A surface Mo atom (bonded to 10 Mo, and to C of the adsorbate; level with the adsorbate-free surface's top heavy atom; one of 4 alike) beside intact adsorbed Ru(EtCp)2 on pristine molybdenum (110) substrate (coverage 0.89 per nm²) was studied in r²SCAN+rVV10 (remark: partly dissociated, with a bond stretched by over 18%), where its minimum Mo–Mo bond length equals 2.68 Å, its largest bond length d(Mo–Mo) equals 3.15 Å and its d(Mo–C_ads) equals 2.38 Å.